DFT results

At the PBE level, the (010) facet of CuBiTeSe in Pmc21 (film thickness 13.1 Å) shows an ionization potential of 4.64 eV.